Na<sub>2</sub>CsH<sub>3</sub> (#71) by DFT (r2SCAN) => ΔH<sub>f</sub> -0.3 eV/atom